formula; symmetry; case; functional; remark; result
amorphous In-Ga-Zn oxide (In:Ga:Zn = 2:1:3); -; "O atom (bonded to 1 In and 2 Zn; 3.90 Å from the defect) at interstitial H (charge +1; as a hydroxyl; nearest metals In at 2.5 Å, In at 2.6 Å, Ga at 2.6 Å, Zn at 2.7 Å and In at 2.7 Å)"; r²SCAN; "such values missed their lab check; a learned potential made the glass"; "¹⁷O QCC (C_Q) -3.40 MHz; quadrupolar asymmetry parameter ηQ 0.76"
monoclinic Ga2O3; -; C(O) center, threefold-coordinated O site (two tetrahedral Ga neighbors), +4 charge state, C relaxed off-site, resembling an interstitial-vacancy pair; r2SCAN + T-matrix; "not checked against measurements; the defect's scattering is probably a little low; a charged defect's resonance can depend on the cell's size; rough, as a distortion around the defect is nearly unstable"; f_res,min from the phonon scattering phase shifts, sharp or broad resonance 2.0 THz
zinc-blende InP; No. 216; Li(In) center, charge -2, atom: In with 4 P at 2.52 to 2.58 Å, 4.1 Å from the defect; PBEsol ΔSCF on r2SCAN geometries; "such values missed their lab check, which had only other elements; one k-point can split like atoms by about 0.3 eV"; EB(In 3d) − EB(In 3d, perfect crystal) -0.53 eV
bixbyite In2O3; -; H(i)-C(O) pair, total magnetic moment 0 μB for q = +3 and 1 μB for q = +2, metastable configuration at q = +3; DD-r2SCAN; "it has rearranged away from the named sites; one charge is never the lowest (negative U)"; "(+3/+2) triple donor level above the valence band 1.72 eV; (+3/+2) triple donor level below the conduction band 1.80 eV"
zinc-blende SiC; -; Sc(Si) center, spin-polarized, total moment 1 μB at charge state 0 and 0 μB at charge state -1; DD-r2SCAN; such values missed their lab check; "vertical emission energy for radiative capture of an electron by the defect in charge state 0 1.36 eV; vertical absorption energy for exciting an electron from the defect at charge -1 to the conduction band 2.31 eV; vertical optical emission energy, defect to valence band, charge -1 before capture 0.29 eV; vertical absorption energy for exciting a valence band electron to the defect at charge 0 1.24 eV"
amorphous InGaZnO4; -; reaction In-O + H2S → In-SH + H-O of one molecule with one In-O bond, at one 2.12 Å bond picked as typical, with the attacked In bonded to 5 O, and the leaving O to 4 In at angles of 90°, 99° and 117° to the bond; r2SCAN+rVV10; "this method missed its lab check on reaction energies; a learned potential made the glass; other bonds change too; the search is unsure in glasses with a metal; the attacked bond doesn't fully break"; "ΔG of reaction at 25 °C, 1 bar per gas 3.14 eV; ΔG of reaction at 400 °C, 1 bar per gas 3.81 eV; ΔG of reaction at 900 °C, 1 bar per gas 4.65 eV"
rearranged form of bare C54-TiSi2(001), after adsorbing 7.7 F per nm²; -; reaction HF(g) → F(surface) + 1/2 H2(g), 1.57 nm² cell; r2SCAN+rVV10; "not checked against measurements; a rebuilt layer, which a real surface needn't reach"; mean differential reaction energy over the range from zero to this coverage -1.65 eV
amorphous gallium zinc oxide with an atomic Ga:Zn ratio of 2:1; -; "Zn atom (bonded to 4 O; 3.57 Å from the defect) at an O vacancy holding two H (charge 0; as two H on metals; the missing O was bonded to 2 Ga and 2 Zn; nearest metals Ga at 2.2 Å, Ga at 2.4 Å, Zn at 2.5 Å, Zn at 2.6 Å and Ga at 3.6 Å)"; r²SCAN; "not checked against measurements; a learned potential made the glass; with the core hole its sign may differ"; "initial-state Zn 1s core-level binding energy shift relative to the Zn average in the defect-free film 0.12 eV; Zn 1s binding energy shift in the initial-state approximation, relative to the same atom without the defect 0.38 eV"
monoclinic HfO2(-111) fluorinated to 18.3 F atoms/nm²; -; "C atom (bonded to H, N and 2 C; one of 2 alike) of intact adsorbed SiH3(NiPr2), at a coverage of 0.76/nm²"; PBEsol ΔSCF on r2SCAN+rVV10 geometries; "its lab check passed, but had no case like this; the surface is metastable, as it has a lower form; a bond of the surface opens"; C 1s core ionization energy (relative to the vacuum level of the surface with no adsorbate, calibrated using one experimental peak) 291.42 eV
gas-phase ligand-exchange reaction Sc(CH3)2Cl + Al(CH3)3 → Sc(CH3)3 + Al(CH3)2Cl; -; -; PW6B95-D3(BJ)//ωB97X-D3(BJ); not checked against measurements; enthalpy of reaction at 298 K 66.7 kJ mol⁻¹
MgZn3Se4; P-43m; interstitial N, an ordered alloy; HSE06; -; "nearest-neighbour distance dNN of N (neighbour: Se), charge +1 1.73 Å; nearest-neighbour distance dNN of N (neighbour: Se), charge 0 1.83 Å; nearest-neighbour distance dNN of N (neighbour: Zn), charge -1 1.94 Å"
SiO2(101) (α-cristobalite) with single silanols at 4.9 nm⁻²; -; one impact of a neutral 25 eV Ar atom, incident along the normal, aimed at a point 0.1 Å from the highest Si atom, on a line that passes 0.87 Å from O at the top and 1.68 Å from H 0.1 Å above the top, slab at 0 K, at the moment of the greatest force on the projectile; RPBE on r2SCAN geometries; "not checked against measurements; one trajectory, not a mean"; potential energy relative to the slab at rest and the projectile at infinity 6.92 eV
the aqueous cleavage of the Si-F bond of Si(OH)3-F by OH⁻; -; no further explicit waters, etchant at 1 mol/L, associative path; ωB97M-V/SMD//B3LYP-D4; "this method missed its lab check; with so few waters the separated reactants lie too high, so the etchant seems too reactive"; "electronic energy of the pre-reaction complex with respect to the separated reactants -101.1 kJ mol⁻¹; electronic energy of the first transition state (Si–O bond formation with hydrogen transfer) with respect to the isolated reactants -49.4 kJ mol⁻¹; ΔE_elec of the intermediate (adduct) vs. separated reactants -123.8 kJ mol⁻¹; electronic energy of TS2 (Si-F bond cleavage) relative to the separated reactants -95.5 kJ mol⁻¹; electronic energy of the post-reaction complex with respect to the separated reactants -97.0 kJ mol⁻¹"
amorphous InGaZnO_x (In/Ga/Zn molar ratio 4/1/1); -; mean spectrum of 8 random O atoms, pristine, quenched model 6, 1 eV broadening, energies calibrated against the measured ZnO peak; r2SCAN with half a core hole; "not checked against measurements; a learned potential made the glass"; "O K-edge absorption cross section at the 1st of 3 peaks 0.93 Mb; cross section at the 2nd of 3 maxima in the O K-edge NEXAFS 0.93 Mb; O K-edge XAS peak height (absolute cross section, 3rd of 3 peaks) 0.90 Mb"
bare Ru(0001) slab; -; one impact of a neutral 25 eV F atom, incidence ⊥ surface, top-layer Ru 0.77 Å off the incident axis, another Ru 1.30 Å off it at depth 2.0 Å, slab T = 0 K, depth from the top host atom (+ below, − above); r2SCAN molecular dynamics; one trajectory, not a mean; "projectile kinetic energy Ek at time 0.5 fs 27.14 eV; projectile kinetic energy Ek at time 4.3 fs 28.44 eV; projectile kinetic energy Ek at time 8 fs 28.28 eV; projectile kinetic energy Ek at time 12.9 fs 9.46 eV; projectile kinetic energy Ek at time 18.4 fs 16.90 eV; projectile kinetic energy Ek at time 23.4 fs 14.79 eV"
Ti5Si3; No. 193; Y diffusion via vacancies, substitutional on the Ti site, paired with a Ti vacancy, chemical potentials limited by the elemental phases or spontaneous vacancy formation, competing compounds neglected; RPBE on r2SCAN geometries; "the same calculation in r2SCAN missed its lab check; an upper bound; diffusion in real samples may be far faster"; "activation energy of diffusion with equilibrium vacancies, Ti-rich 5.25 eV; activation energy of diffusion with equilibrium vacancies, Si-rich 4.05 eV"
Cl adsorbed on clean Pd(100), coverage 3.3 nm⁻²; -; reaction 1/2 Cl2(g) → Cl(surface), 1.21 nm² supercell; RPBE//r2SCAN+rVV10; "r2SCAN+rVV10 missed its lab check; its electronic state is in doubt; r2SCAN+rVV10's magnetism here may be an artefact"; "mean differential reaction energy over the range from zero to this coverage -1.51 eV; ΔEr averaged over the coverage interval starting at 0.8 nm⁻² and ending at this coverage -1.50 eV"
amorphous InGaZnO_x (In/Ga/Zn molar ratio 3/1/1); -; "In atom (with a share of the trapped electrons; neighbours O at 2.06, 2.14 and 2.15 Å; nearest metal In at 2.80 Å; 5.17 Å from the defect) at interstitial H (charge -1; as a hydroxyl; nearest metals Zn at 2.3 Å, In at 2.4 Å, In at 2.5 Å, In at 3.0 Å and In at 3.2 Å)"; r²SCAN; "not checked against measurements; a learned potential made the glass; it may ionize in a larger cell; metals trap two of the electrons, and in HSE06 such forms are almost never as stable as charge +1; without the cell's charged background, about 0.2 eV higher per unit of positive charge; with the core hole its sign may differ"; "initial-state In 1s core-level binding energy shift relative to the In average in the defect-free film 0.07 eV; In 1s binding energy shift in the initial-state approximation, relative to the same atom without the defect 0.10 eV"
O-vacancy defect near the interface of an amorphous ZrO2 film on amorphous Al2O3; -; 0.1 Å into the amorphous Al2O3 from interface 1, total charge +2, reaction: H in the O vacancy + H on a nearby anion → the vacancy + H2; HSE06; "one path at one site in one model; the vacancy has moved by the end; may include a change elsewhere in the stack; not checked against measurements"; "Ea,rev 1.13 eV; reaction energy -0.72 eV"
gas-phase dissociative electron attachment e⁻ + ScCl2(OSiMe3) → ScCl2 + OSiMe3⁻; -; -; ωB97M-V//ωB97X-D3(BJ); "not checked against measurements; unsure, as CCSD(T) disagrees"; thermochemical threshold at 0 K 2.86 eV
amorphous InGaZnO_x (In/Ga/Zn molar ratio 2/1/2); -; "Ga atom (bonded to 4 O; 2.98 Å from the defect) at interstitial H (charge -1; as H on metal; nearest metals Zn at 1.7 Å, Zn at 1.8 Å, In at 3.0 Å, Ga at 3.0 Å and In at 3.2 Å)"; HSE06 on r2SCAN geometries; "such values missed their lab check; a learned potential made the glass; usually not the lowest form at this charge"; gallium-71 quadrupolar coupling C_Q 15.1 MHz
a Si vacancy near the interface of SiO2 on relaxed Si0.5Ge0.5(001); -; 8.9 Å into the Si0.5Ge0.5 from interface 2, at a site bonded to 2 Ge + 2 Si; HSE06; "one site in one model; not converged with the cell's size; this method missed its lab check"; "ε_vert(0→-1) − E_VBM(Si0.5Ge0.5) 0.47 eV; ionic relaxation energy in charge state -1 after a vertical transition from charge state 0 0.21 eV; ε_vert(-1→0) − E_VBM(Si0.5Ge0.5) 0.08 eV; ionic relaxation energy in charge state 0 after a vertical transition from charge state -1 0.19 eV; configuration-coordinate difference ΔQ between the 0 and -1 charge states 7.1 amu^½ Å"
a single Mn adatom on Ir(111) under 1.5% of biaxial compression; -; -; r2SCAN+rVV10; this method missed its lab check on metal adatoms; Ead, free-atom reference (negative for exothermic adsorption) -3.898 eV
gas-phase dissociation VCpF⁻ → VF + Cp⁻; -; -; ωB97M-V//ωB97X-D3(BJ); "not checked against measurements; a ground state's spin is unsure; the ion is at best metastable; a dipole-bound anion wouldn't show in this basis"; dissociation energy at 0 K 2.65 eV